Simulation summary

With RPBE//rev-vdW-DF2, we obtain for the Ti(NH)I₄* + H* → Ti(NH)I₃* + HI* step on the (100) surface of TiN with mixed N/Ti termination (remark: this method puts whole depositions too far uphill) a reaction energy with each species adsorbed separately of 0.20 eV. Calculations on HCO(a) → CH(a) + O(a) on the Si-terminated (10-12) face of NbSi₂ with RPBE//rev-vdW-DF2 (remark: not checked against measurements; the surface itself rearranges) yield a reaction energy with each species adsorbed separately of -1.78 eV. Calculations on the reaction CH2C(C)C(CH3)CO* + O* → CHC(C)C(CH3)CO* + OH* on Ru(10-15) with r2SCAN+rVV10//rev-vdW-DF2 (remark: not checked against measurements) yield a reaction energy with each species adsorbed separately of 0.69 eV. With r2SCAN+rVV10//rev-vdW-DF2, we obtain for the splitting of the cyclic adsorbate CH₂CH₂CHCHCH into adsorbed CpH and one hydrogen adatom on the silicon-terminated (111) facet of CoSi₂ (remark: not checked against measurements) a reaction energy with each species adsorbed separately of 0.07 eV. With r2SCAN+rVV10//rev-vdW-DF2, we obtain for the dissociation of Ta(NH)Cl₅* into Ta(NH)Cl₄* and Cl* on N-terminated ε-TaN(10-11) (remark: this method puts whole depositions too far uphill; a bond is so stretched that an adsorbate may be little more than its pieces) a reaction energy with each species adsorbed separately of -2.53 eV. Calculations on the reaction HfCl4 → HfCl3* + Cl* at a full inhibitor layer of 3-hexyne (bound by hexyne → C6H9* + ½ H2; 3.4 per nm²), less one molecule per cell, on bare Co(0001) (1.47 nm² cell) with r2SCAN+rVV10 (remark: not checked against measurements) yield a final-state energy with products adsorbed, relative to reactants at infinite separation of -0.88 eV. With r2SCAN+rVV10, we obtain for the reaction Si-H + H2O → Si-OH + H2 of one molecule with one Si-H bond in hydrogenated amorphous silicon carbonitride (SiCN:H) with 21% H (modelled as Si46N32C26H28) (at one 1.48 Å bond picked as typical, with the attacked Si bonded to 1 H, 1 N and 2 C, and the leaving H to 1 Si) (remark: this method missed its lab check on reaction energies; the glass is a bond-switching model; this glass's gap and easiest reactions may be those of defects) an energy of reaction (referenced to the free gas and pristine glass, with the byproduct desorbed to the gas phase, negative when favorable) of -0.88 eV. With RPBE//rev-vdW-DF2, we obtain for the reaction Ti(C6H6)* → Ti* + C6H6* on Si-terminated C54-TiSi2(111) (remark: this method puts whole depositions too far uphill) a reaction energy with each species adsorbed separately of 1.14 eV. Calculations on the reaction Ta(CH3O)* + H* → Ta* + CH3OH* on Si-terminated TaSi2(10-12) with optB88-vdW//rev-vdW-DF2 (remark: this method puts whole depositions too far uphill) yield a reaction energy with each species adsorbed separately of 2.20 eV. With optB88-vdW//rev-vdW-DF2, we obtain for the reaction Ta((CH3)3CN)(N(CH3)2)3* + H* → Ta((CH3)3CN)(N(CH3)2)2* + HN(CH3)2* on Al-terminated Al3Ta(110) (remark: this method puts whole depositions too far uphill) a reaction energy with each species adsorbed separately of -0.53 eV. With r2SCAN+rVV10//rev-vdW-DF2, we obtain for the dissociation step *Al(CH₃)Cl → *AlCl + *CH₃ on the (110) facet of IrAl terminated by both Al and Ir (remark: this method puts whole depositions too far uphill) a reaction energy with each species adsorbed separately of -0.19 eV. With r2SCAN+rVV10//rev-vdW-DF2, we obtain for the reaction CH2NH* → CH2* + NH* on Mo(110) (remark: not checked against measurements) a reaction energy with each species adsorbed separately of -1.09 eV. With HSE06-D3(BJ)//r2SCAN+rVV10 with a ωB97M-V cluster correction, we obtain for the reaction Si-H* + RuCp2 → Si-Ru(C5H5)* + CpH (RuCp2 = bis(cyclopentadienyl)ruthenium) on Si(100)-(2×1), with one H on each dimer atom (1.18 nm² cell) (remark: not checked against measurements) a final-state energy with products adsorbed, relative to reactants at infinite separation of 1.20 eV, a reaction energy between isolated reactants and isolated products of 1.97 eV and a reaction energy for desorption of the gaseous product of 0.77 eV. With rev-vdW-DF2//r2SCAN+rVV10, we obtain for the reaction N-H* + Ru(PhEt)(Et-chd) → N-Ru(Et-chd)(PhEt·H)* (Ru(PhEt)(Et-chd) = (1-ethyl-1,4-cyclohexadiene)(ethylbenzene)ruthenium) at a full inhibitor layer of butanal (bound by butanal → C4H8O*; 0.9 per nm²) on a-Si₃N₄ with 4.3 NH₂/nm² and 4.3 NH/nm² (slab cell with a surface area of 1.16 nm²) (remark: not checked against measurements; its edge-sharing tetrahedra may be unusually reactive; one patch of a glass that a learned potential made; the slab has a lower form) a final-state energy with products adsorbed, relative to reactants at infinite separation of 0.38 eV. Calculations on adsorbed SiH₄ + adsorbed I → adsorbed SiH₃ + adsorbed HI on Si-terminated Mo₃Si(110) with optB88-vdW//rev-vdW-DF2 (remark: not checked against measurements) yield a reaction energy with each species adsorbed separately of 1.19 eV. With RPBE//rev-vdW-DF2, we obtain for θ-CuAl₂(001), Al-terminated: cyclo[CH₂CH₂CH₂CH₂CH₂]* → cyclo[CH₂CH₂CH₂CH₂CH]* + H* (remark: not checked against measurements) a reaction energy with each species adsorbed separately of 0.40 eV. With PBE0-D3(BJ) on r2SCAN+rVV10 geometries, we obtain for the reaction Si-O + HF → Si-F + H-O of one molecule with one Si-O bond in carbon-bridged OSG (SiCOH) with bridging CH₂:O = 1:3 (model Si₃₂C₁₆O₄₈H₃₂) (scission of a representative 1.63 Å bond, with 4 O around the attacked silicon and 2 Si subtending 128° at the leaving oxygen) (remark: the same calculation in r2SCAN+rVV10 missed its lab check on reaction energies; the glass is a bond-switching model) a ΔE_rxn (vs. free molecule + empty glass, negative = favourable) of 0.44 eV. With RPBE//rev-vdW-DF2, we obtain for the dissociation of adsorbed MoI₂ into adsorbed MoI and I on Mo/N-terminated β-Mo₂N(001) (remark: this method puts whole depositions too far uphill; the program warned about an electronic state) a reaction energy with each species adsorbed separately of 0.07 eV. Calculations on the reaction Si-O + HF → Si-F + H-O of one molecule with one Si-O bond in organosilicate glass (SiCOH) with one methyl group to three Si (modelled as Si30C10O55H30) (at one 1.6 Å bond picked as typical, with the attacked Si bonded to 4 O, and the leaving O to 2 Si at an angle of 164° to the bond) with r2SCAN on r2SCAN+rVV10 geometries (remark: the same calculation in r2SCAN+rVV10 missed its lab check on reaction energies; the glass is a bond-switching model) yield a ΔE_rxn (vs. free molecule + empty glass, negative = favourable) of 0.03 eV. Calculations on C₂H₂* dissociation to 2 CH* on Ir(211) with RPBE//rev-vdW-DF2 (remark: not checked against measurements) yield a reaction energy with each species adsorbed separately of -0.35 eV. Calculations on TiHCl₃* + H* → TiCl₃* + H₂* over the Al-terminated γ-TiAl (110) surface with optB88-vdW//rev-vdW-DF2 (remark: this method puts whole depositions too far uphill) yield a reaction energy with each species adsorbed separately of 1.07 eV. Calculations on the reaction MoO2Cl2 → MoO2Cl* + Cl* at a full inhibitor layer of dichlorodimethylsilane (bound by SiMe2Cl2 → SiC2H6* + 2 Cl*; 2.0 per nm²), less one molecule per cell, on bare (110) face of tungsten (slab cell with a surface area of 1.48 nm²) with optB88-vdW//r2SCAN+rVV10 (remark: not checked against measurements) yield a final-state energy with products adsorbed, relative to reactants at infinite separation of -4.17 eV. With rev-vdW-DF2, we obtain for the dissociation of cyclo[C(CH₃)CH₂CH₂CH₂CH₂]* into cyclo[C(CH₃)CH₂CH₂CH₂CH]* and H* on the Si-terminated PtSi(011) surface (axes b < a < c) (remark: not checked against measurements) a reaction energy with each species adsorbed separately of -0.32 eV. Calculations on the etch step *AlI + *I → AlI2(g) (the Al is an adatom, and takes I from the terrace) on Al(111) with its terrace covered by 0.9 I per nm² (A = 1.10 nm² per surface cell) with r2SCAN+rVV10 (remark: not checked against measurements; the open-shell product is less sure) yield a ΔE_r for forming the separated products of 2.14 eV and a desorption energy of the gaseous reaction product of 2.43 eV. With r2SCAN+rVV10//rev-vdW-DF2, we obtain for CuI* + Si* → Cu* + SiI* on Cu(111) (remark: this method puts whole depositions too far uphill) a reaction energy with each species adsorbed separately of 0.48 eV. With RPBE//rev-vdW-DF2, we obtain for the reaction RhO(hfac)* → Rh(hfac)* + O* on Rh(211) (hfac: hexafluoroacetylacetonate) (remark: this method puts whole depositions too far uphill) a reaction energy with each species adsorbed separately of -0.36 eV. With rev-vdW-DF2//r2SCAN+rVV10, we obtain for the reaction Sn (second layer) + Si (top layer) → Sn (top layer) + Si (second layer) (direct exchange between the top two layers; the two bonded atoms swap places directly, with no adatom or vacancy to help) on clean Si(001)-(2×1) under −3.0% biaxial strain (lateral cell area of 2.22 nm²) (remark: not checked against measurements) a reaction energy (negative = exothermic) of -0.87 eV. With rev-vdW-DF2//r2SCAN+rVV10, we obtain for the reaction 2 N (adatoms) → N2(g) (desorption of a group V dimer) at two adatoms in neighbouring hollows (bare N and bare N) on clean InN(0001) with N adatoms (not counting the cost of moving one adatom there from the 2×2 pattern, 1.30 nm² cell) (remark: not checked against measurements) a ΔE to the non-interacting products (reaction energy) of -2.87 eV, a reaction energy with products still adsorbed of -3.01 eV and an energy cost of desorbing the gaseous product from the surface of 0.15 eV. Calculations on the reaction La-O + HF → La-F + H-O of one molecule with one La-O bond in amorphous LaAlO3 (at one 2.5 Å bond picked as typical, with the attacked La bonded to 6 O, and the leaving O to 1 Al and 3 La at angles of 94°, 98° and 141° to the bond) with rev-vdW-DF2 on r2SCAN+rVV10 geometries (remark: the same calculation in r2SCAN+rVV10 missed its lab check on reaction energies; a learned potential made the glass; other bonds change too; the search is unsure in glasses with a metal; the molecule falls apart with no barrier) yield a ΔE_rxn (vs. free molecule + empty glass, negative = favourable) of -1.01 eV. With rev-vdW-DF2//r2SCAN+rVV10, we obtain for the reaction O-H* + HfCp2Cl2 → O-Hf(C5H5)Cl2* + CpH (HfCp2Cl2 = dichlorobis(cyclopentadienyl)hafnium) at a full inhibitor layer of (dimethylamino)trimethylsilane (bound by SiMe3(NMe2) + H* → SiC3H9* + C2H7N; 2.5 per nm²) on a-HfO₂ with an OH site density of 6.7 sites/nm² (slab cell with a surface area of 1.19 nm²) (remark: not checked against measurements; one patch of a glass that a learned potential made; other bonds change too) a final-state energy with products adsorbed, relative to reactants at infinite separation of 1.38 eV and a reaction energy between isolated reactants and isolated products of 1.04 eV. With ωB97M-V//r2SCAN+rVV10, we obtain for the reaction [C4H12NSi]* + Mo(PhEt)2 → [C4H12NSi]Mo(PhEt)* + PhEt (Mo(PhEt)2 = bis(ethylbenzene)molybdenum) at a full inhibitor layer of bis(dimethylamino)dimethylsilane (bound by SiMe2(NMe2)2 + H* → SiC4H12N* + C2H7N; 2.1 per nm²) on amorphous SiO2 with 4.1 OH per nm² (1.45 nm² cell) (remark: not checked against measurements; one patch of a glass that a learned potential made; the slab has a lower form) a reaction energy between isolated reactants and isolated products of 1.58 eV. Calculations on the etch step *TaCl3 + *Cl → TaCl4(g) (the Ta is an adatom, and takes Cl from the terrace) on Ta(110) with its terrace covered by 4.9 Cl per nm² (A = 1.23 nm² per surface cell) with r2SCAN+rVV10 (remark: not checked against measurements) yield a ΔE_r to the lowest-energy adsorbed product found of 0.34 eV.